Relaxed structures from a DFT study of In on P's site at the In core of the 30° Shockley partial in InP (F-43m)

They can include metastable forms and reference structures, such as a clean host or a free molecule. Learned potentials proposed many of the starting structures, and made any amorphous part.

The defect in the dipole's cell (In289P287, charge -2), relaxed in r2SCAN:
576
Lattice="22.3452 -20.4671 0.9988 21.172 20.4671 -0.9253 0 0 16.707" pbc="T T T"
P 13.006 9.777 -0.404
In 15.434 10.621 -0.282
In 29.906 10.647 -0.332
P 15.464 13.18 -0.271
P 17.901 6.38 -0.225
P 25.146 6.371 -0.179
In 20.317 7.224 -0.185
In 27.548 7.225 -0.229
P 20.286 9.78 -0.211
P 27.513 9.778 -0.248
In 22.698 10.627 -0.201
P 22.697 13.183 -0.174
In 25.102 14.033 -0.203
In 17.878 14.056 -0.199
P 22.815 2.965 -0.092
In 17.976 3.828 -0.146
In 25.218 3.817 -0.103
P 17.939 16.619 -0.133
P 25.128 16.587 -0.126
In 20.368 17.474 -0.088
In 15.864 0.438 0.039
In 22.944 0.412 0.042
P 13.525 -0.482 0.139
In 13.549 -3.034 0.29
In 27.979 -2.998 0.255
P 30.523 -7.234 0.392
P 32.97 -3.748 0.384
In 11.175 -6.562 0.482
In 32.946 -6.333 0.48
P 11.225 -4.048 0.491
P 8.736 -7.281 0.62
In 6.345 -3.009 0.734
In 35.422 -2.913 0.779
P 6.393 -0.447 0.869
In 4.061 0.467 0.979
P 42.912 -0.431 1.052
In 40.499 0.422 1.069
P 35.594 -0.367 1.216
P 4.408 3.001 1.231
In 6.862 3.83 1.298
P 6.923 6.388 1.413
In 35.911 3.935 1.535
P 9.975 -0.639 1.636
P 35.961 6.477 1.565
In 9.363 7.204 1.614
P 11.895 2.918 1.715
P 33.514 3.143 1.73
In 11.796 10.669 1.661
In 14.306 3.818 1.847
P 14.248 6.375 1.764
In 31.13 7.325 1.76
P 16.657 9.777 1.815
P 31.124 9.862 1.754
In 28.816 3.838 1.947
P 21.531 6.373 1.912
P 28.758 6.396 1.86
In 16.672 7.22 1.851
In 23.941 7.22 1.911
P 23.906 9.777 1.886
In 19.071 10.637 1.871
In 26.312 10.626 1.85
P 19.085 13.197 1.892
P 26.304 13.18 1.873
In 21.5 14.048 1.919
P 19.196 2.97 1.963
P 26.423 2.97 1.996
In 21.605 3.818 1.99
P 21.557 16.607 1.996
In 23.97 17.47 1.982
P 24.154 -0.447 2.145
P 31.247 -0.449 2.051
In 12.248 0.41 2.141
In 19.36 0.422 2.147
In 26.542 0.416 2.145
In 21.931 -16.622 2.226
P 16.959 -0.429 2.188
P 19.523 -17.486 2.268
P 22.003 -14.062 2.321
In 24.42 -13.213 2.331
In 21.992 -6.393 2.34
P 21.924 -3.84 2.268
In 17.104 -2.98 2.298
In 24.336 -2.998 2.284
In 33.506 0.659 2.336
In 17.202 -13.18 2.39
P 24.443 -10.653 2.366
P 17.2 -10.628 2.42
In 19.609 -9.789 2.37
In 26.865 -9.811 2.413
P 26.853 -7.251 2.385
P 19.58 -7.235 2.355
In 14.753 -6.4 2.444
P 14.711 -3.847 2.404
P 29.225 -3.844 2.368
In 31.645 -2.958 2.408
In 29.276 -6.403 2.462
In 9.961 -3.101 2.477
P 31.727 -10.687 2.558
In 12.375 -9.807 2.567
P 12.356 -7.26 2.607
P 34.162 -7.221 2.596
In 7.532 -6.439 2.719
In 36.597 -6.395 2.797
P 7.558 -3.889 2.773
In 7.827 0.428 2.799
P 36.653 -3.833 2.861
In 39.099 -3.004 2.977
P 2.959 -0.437 3.077
In 0.564 0.435 3.111
P 39.368 -0.452 3.179
In 36.979 0.381 3.263
P 8.137 2.928 3.368
P 37.097 2.966 3.555
In 10.595 3.721 3.745
P 10.586 6.307 3.723
In 34.768 7.293 3.674
P 32.347 6.515 3.828
In 13.002 7.209 3.832
P 13.007 9.784 3.768
In 32.386 3.985 3.864
P 17.895 6.364 3.948
P 27.523 9.793 3.934
In 15.432 10.633 3.888
In 29.922 10.663 3.86
P 15.456 13.197 3.897
P 15.532 2.965 3.972
P 30.043 2.967 4.011
In 17.957 3.809 4.033
P 25.155 6.378 4.003
In 20.308 7.222 3.99
In 27.558 7.237 3.954
P 20.286 9.781 3.96
In 22.698 10.634 3.973
P 22.711 13.193 3.997
In 17.878 14.044 3.986
In 25.12 14.052 3.972
P 25.184 16.613 4.044
P 22.826 2.969 4.09
In 25.227 3.822 4.082
P 17.944 16.603 4.071
In 20.364 17.464 4.097
P 27.744 -0.453 4.246
P 20.592 -0.437 4.229
In 15.662 0.421 4.235
In 22.986 0.419 4.235
In 30.135 0.389 4.196
P 23.127 -17.475 4.31
In 25.549 -16.614 4.322
In 18.316 -16.624 4.366
P 25.628 -14.056 4.423
In 20.797 -13.207 4.416
P 23.207 -7.243 4.434
In 18.377 -6.391 4.447
P 18.319 -3.839 4.381
P 25.565 -3.847 4.387
In 20.72 -2.989 4.352
In 27.987 -3 4.437
P 13.225 -0.438 4.362
P 18.389 -14.061 4.46
In 28.055 -13.212 4.493
P 20.812 -10.646 4.454
P 28.091 -10.648 4.512
In 16.002 -9.791 4.522
In 23.227 -9.801 4.451
P 15.974 -7.242 4.515
In 25.628 -6.404 4.463
P 32.987 -3.732 4.546
In 13.476 -2.985 4.47
P 13.598 -10.636 4.626
In 30.521 -9.799 4.626
P 30.533 -7.225 4.568
In 11.109 -6.352 4.668
In 32.954 -6.318 4.657
P 11.057 -3.764 4.686
P 8.729 -7.253 4.805
In 6.429 -3 4.9
In 35.465 -2.982 4.971
P 6.739 -0.443 4.988
In 4.297 0.427 5.107
In 33.613 0.647 5.142
P 42.89 -0.443 5.254
In 40.503 0.431 5.31
P 35.867 -0.481 5.389
P 4.445 2.982 5.391
In 6.885 3.814 5.45
P 6.935 6.377 5.575
In 35.967 3.906 5.668
P 35.98 6.454 5.736
In 9.368 7.203 5.78
In 11.796 10.67 5.835
P 11.844 2.879 5.918
P 33.589 3.09 5.91
P 14.234 6.351 5.941
In 31.154 7.272 5.949
P 31.131 9.822 5.933
In 14.273 3.786 6.035
P 28.766 6.382 6.034
In 16.661 7.202 6.02
P 16.656 9.76 5.975
In 19.07 10.625 6.046
In 26.303 10.626 6.025
P 19.195 2.972 6.137
In 28.842 3.821 6.089
P 21.526 6.377 6.087
In 23.935 7.224 6.083
P 23.898 9.779 6.062
P 19.093 13.184 6.068
P 26.292 13.179 6.056
In 21.506 14.043 6.091
In 23.98 17.475 6.143
P 26.443 2.965 6.173
In 21.603 3.823 6.161
P 21.57 16.601 6.168
P 16.968 -0.438 6.286
P 24.194 -0.439 6.34
P 31.511 -0.379 6.256
In 19.361 0.423 6.282
In 26.599 0.412 6.346
P 19.514 -17.476 6.443
In 21.923 -16.613 6.403
P 22.001 -14.054 6.498
In 24.417 -13.199 6.508
P 24.447 -10.64 6.541
In 19.613 -9.788 6.549
P 19.583 -7.233 6.538
In 21.995 -6.391 6.519
P 14.707 -3.856 6.532
P 21.93 -3.836 6.452
P 29.27 -3.816 6.54
In 17.099 -2.987 6.455
In 24.343 -2.993 6.461
In 17.211 -13.183 6.563
P 17.204 -10.63 6.604
In 26.871 -9.798 6.592
P 26.868 -7.236 6.561
In 14.754 -6.407 6.601
In 29.295 -6.38 6.638
In 31.7 -2.916 6.59
In 12.092 0.391 6.555
P 31.728 -10.688 6.732
In 12.367 -9.811 6.704
P 12.353 -7.267 6.697
P 34.16 -7.221 6.774
In 7.52 -6.444 6.91
In 9.922 -3.091 6.911
In 36.6 -6.416 6.988
P 7.523 -3.9 6.995
P 36.659 -3.859 7.07
In 39.091 -2.991 7.167
P 3.026 -0.432 7.164
In 0.639 0.439 7.228
In 7.679 0.444 7.224
P 39.335 -0.434 7.402
In 36.945 0.473 7.477
P 8.087 2.962 7.568
P 9.929 -0.628 7.744
P 37.116 3.022 7.746
In 34.763 7.296 7.833
In 10.562 3.734 7.933
P 10.573 6.313 7.9
P 13.005 9.772 7.938
In 32.424 3.833 8.05
P 32.379 6.405 8.005
In 12.996 7.201 8.005
In 29.905 10.644 8.02
P 15.559 2.969 8.146
P 17.896 6.381 8.127
In 27.547 7.222 8.119
P 20.28 9.783 8.143
P 27.511 9.777 8.105
In 15.439 10.597 8.057
P 15.477 13.148 8.057
P 30.038 2.983 8.193
In 17.969 3.83 8.206
In 25.221 3.819 8.243
P 25.143 6.374 8.173
In 20.311 7.228 8.168
In 22.691 10.631 8.153
P 22.692 13.187 8.183
In 17.886 14.037 8.157
In 25.096 14.038 8.152
P 17.958 16.596 8.243
P 25.124 16.592 8.23
P 22.817 2.967 8.26
In 20.382 17.464 8.273
P 20.545 -0.433 8.402
P 27.889 -0.428 8.417
In 15.854 0.437 8.392
In 22.949 0.413 8.396
In 30.32 0.443 8.363
P 23.145 -17.472 8.471
In 25.566 -16.614 8.479
In 20.704 -2.984 8.526
P 13.516 -0.481 8.491
In 18.345 -16.61 8.557
P 25.635 -14.056 8.586
P 18.4 -14.049 8.639
In 20.807 -13.199 8.597
P 20.821 -10.641 8.631
In 23.235 -9.794 8.628
P 23.218 -7.236 8.609
In 18.363 -6.386 8.622
In 25.637 -6.393 8.636
P 18.296 -3.831 8.557
P 25.584 -3.834 8.558
In 13.543 -3.033 8.644
In 28.005 -2.984 8.598
In 28.065 -13.224 8.659
P 28.093 -10.657 8.685
In 15.985 -9.788 8.695
P 15.954 -7.234 8.693
P 30.533 -7.229 8.744
P 32.989 -3.737 8.737
P 13.572 -10.618 8.795
In 30.52 -9.805 8.803
In 11.171 -6.558 8.837
In 32.954 -6.322 8.84
P 11.219 -4.046 8.845
P 8.734 -7.283 8.974
In 6.341 -3.002 9.089
In 35.46 -2.948 9.157
P 6.392 -0.442 9.225
In 4.057 0.466 9.335
P 43.02 -0.449 9.404
In 40.642 0.43 9.436
P 35.735 -0.41 9.505
P 4.402 3 9.583
In 6.857 3.823 9.65
P 6.918 6.379 9.765
In 35.958 3.928 9.862
P 35.975 6.472 9.901
P 9.968 -0.637 9.997
In 9.359 7.19 9.965
In 11.79 10.643 10.009
P 11.89 2.917 10.068
P 14.244 6.373 10.115
In 31.15 7.287 10.068
P 31.131 9.831 10.089
P 33.598 3.035 10.166
In 14.301 3.817 10.199
P 28.765 6.391 10.201
In 16.668 7.218 10.205
P 16.652 9.775 10.17
P 23.901 9.78 10.238
In 19.067 10.633 10.229
In 26.307 10.628 10.198
P 26.3 13.183 10.226
P 19.189 2.972 10.315
P 26.431 2.966 10.335
In 21.598 3.822 10.335
In 28.822 3.834 10.269
P 21.525 6.376 10.264
In 23.934 7.224 10.259
P 19.082 13.192 10.258
In 21.496 14.046 10.28
In 23.967 17.469 10.344
P 21.556 16.604 10.366
P 16.951 -0.429 10.539
P 24.19 -0.441 10.479
P 31.482 -0.42 10.524
In 12.241 0.408 10.496
In 19.35 0.424 10.493
In 26.592 0.411 10.452
P 19.552 -17.476 10.62
In 21.953 -16.614 10.576
P 21.933 -3.834 10.617
In 17.101 -2.981 10.65
In 24.347 -2.993 10.629
P 22.014 -14.055 10.674
In 17.213 -13.177 10.737
In 24.429 -13.209 10.682
P 24.446 -10.649 10.717
In 19.614 -9.784 10.72
P 19.585 -7.23 10.705
P 26.854 -7.247 10.736
In 21.998 -6.389 10.689
P 29.234 -3.838 10.714
P 17.204 -10.625 10.77
In 26.867 -9.809 10.763
In 14.751 -6.401 10.795
In 29.278 -6.402 10.81
P 14.708 -3.848 10.756
In 9.958 -3.097 10.833
In 31.662 -2.98 10.78
P 31.719 -10.704 10.91
In 12.372 -9.81 10.916
P 34.153 -7.256 10.947
P 12.354 -7.263 10.959
In 33.827 0.574 10.959
In 36.604 -6.472 11.131
In 7.527 -6.434 11.069
P 7.555 -3.886 11.126
P 36.657 -3.941 11.202
In 7.824 0.424 11.162
In 39.072 -3.029 11.335
P 2.97 -0.439 11.445
P 39.507 -0.487 11.504
In 0.578 0.432 11.497
In 37.204 0.485 11.469
P 8.131 2.926 11.724
P 37.179 3.046 11.884
In 34.775 7.286 12.01
In 10.591 3.716 12.098
P 10.583 6.3 12.078
P 13.003 9.773 12.123
In 32.354 3.996 12.169
P 32.346 6.522 12.165
In 13 7.201 12.187
In 29.922 10.661 12.187
P 15.53 2.966 12.326
P 17.89 6.368 12.307
P 25.152 6.379 12.345
In 20.306 7.222 12.346
In 27.553 7.239 12.288
P 20.283 9.78 12.319
P 27.522 9.794 12.278
In 15.429 10.622 12.251
In 22.696 10.633 12.33
P 15.449 13.182 12.263
In 17.865 14.045 12.347
In 25.118 14.05 12.328
P 22.819 2.969 12.431
P 30.018 2.989 12.361
In 17.955 3.812 12.387
In 25.218 3.823 12.412
P 22.709 13.192 12.357
P 17.924 16.606 12.439
P 25.184 16.611 12.403
In 30.116 0.421 12.503
In 20.345 17.467 12.459
P 27.744 -0.455 12.579
P 20.587 -0.439 12.567
In 15.66 0.422 12.59
In 22.98 0.418 12.555
P 23.127 -17.477 12.671
In 18.382 -16.564 12.72
In 25.548 -16.622 12.68
P 18.319 -3.839 12.731
P 25.567 -3.844 12.737
In 20.721 -2.99 12.701
P 13.223 -0.438 12.718
P 25.62 -14.066 12.777
P 18.417 -14.014 12.815
In 20.824 -13.181 12.771
In 28.045 -13.232 12.846
P 20.822 -10.627 12.807
In 23.237 -9.79 12.804
P 23.21 -7.235 12.786
In 18.378 -6.391 12.797
In 25.63 -6.4 12.815
In 13.476 -2.985 12.823
In 27.99 -3.004 12.783
P 28.066 -10.674 12.865
In 16.002 -9.791 12.871
P 30.475 -7.287 12.923
P 15.975 -7.242 12.866
P 32.875 -3.887 12.903
P 13.599 -10.642 12.971
In 30.493 -9.847 12.981
In 11.11 -6.353 13.02
In 32.895 -6.433 13.014
P 11.058 -3.766 13.04
P 8.729 -7.255 13.147
In 35.322 -3.12 13.236
In 6.428 -3.001 13.257
In 35.61 -0.46 13.436
P 6.733 -0.444 13.352
In 4.291 0.424 13.48
P 42.867 -0.439 13.63
In 40.471 0.433 13.701
P 4.442 2.979 13.753
In 6.882 3.809 13.808
P 6.93 6.371 13.931
In 35.98 3.908 14.011
P 35.975 6.462 14.082
In 9.364 7.192 14.137
In 33.388 0.788 14.222
In 11.792 10.651 14.195
P 11.844 2.879 14.275
P 33.518 3.28 14.306
P 14.233 6.351 14.299
In 31.132 7.31 14.269
P 16.651 9.767 14.345
P 31.125 9.851 14.27
In 14.275 3.787 14.391
In 28.8 3.845 14.434
P 21.53 6.374 14.439
P 28.753 6.4 14.377
In 16.659 7.207 14.382
In 23.939 7.219 14.434
P 23.902 9.775 14.414
In 19.067 10.627 14.404
In 26.308 10.621 14.375
P 19.088 13.187 14.426
P 26.297 13.174 14.408
In 21.501 14.044 14.448
P 19.197 2.971 14.488
P 26.413 2.97 14.511
In 21.606 3.819 14.512
P 21.565 16.602 14.523
In 23.976 17.474 14.499
P 16.972 -0.437 14.637
In 19.366 0.422 14.63
In 26.535 0.416 14.65
P 24.148 -0.448 14.669
P 31.255 -0.429 14.669
P 19.517 -17.471 14.809
In 21.927 -16.615 14.768
P 21.924 -3.839 14.804
In 17.102 -2.987 14.806
In 24.336 -2.999 14.811
P 22.003 -14.055 14.856
In 17.209 -13.172 14.916
In 24.417 -13.203 14.865
P 24.441 -10.645 14.896
In 19.613 -9.785 14.902
In 26.864 -9.807 14.948
P 19.581 -7.231 14.891
P 26.851 -7.246 14.918
In 21.993 -6.393 14.872
P 14.71 -3.855 14.883
P 29.237 -3.832 14.902
In 31.675 -2.97 14.949
In 12.102 0.396 14.914
P 17.203 -10.621 14.957
P 12.357 -7.268 15.048
In 14.757 -6.407 14.953
In 29.275 -6.398 14.995
P 31.722 -10.702 15.088
In 12.372 -9.813 15.053
P 34.152 -7.247 15.132
In 7.524 -6.45 15.258
P 7.527 -3.906 15.347
In 9.925 -3.097 15.267
In 36.588 -6.41 15.351
P 36.604 -3.858 15.399
In 39.025 -2.976 15.51
P 3.001 -0.431 15.532
In 0.606 0.433 15.607
In 7.681 0.445 15.581
P 39.152 -0.401 15.73
In 36.733 0.603 15.824
P 8.09 2.962 15.925
P 9.932 -0.629 16.097
P 37.1 3.105 16.133
In 34.765 7.301 16.191
In 10.564 3.737 16.291
P 10.575 6.316 16.258
In 32.311 4.01 16.415
P 32.335 6.539 16.362
In 12.998 7.206 16.365
P 15.564 2.97 16.5
P 29.979 3.013 16.537
In 30.055 0.462 16.71
P 23.14 -17.477 16.837
In 25.561 -16.617 16.839
P 27.7 -0.452 16.761
P 20.541 -0.435 16.755
In 18.346 -16.587 16.913
P 25.632 -14.059 16.945
P 18.296 -3.831 16.911
P 25.561 -3.848 16.916
In 20.703 -2.986 16.88
P 18.396 -14.032 16.994
In 20.806 -13.194 16.95
In 28.062 -13.226 17.014
P 28.089 -10.66 17.041
P 20.818 -10.638 16.986
In 23.231 -9.798 16.984
P 15.955 -7.23 17.048
P 23.208 -7.243 16.965
In 18.363 -6.385 16.977
In 25.625 -6.404 16.995
P 13.574 -10.612 17.15
In 15.986 -9.783 17.051
In 30.517 -9.809 17.155
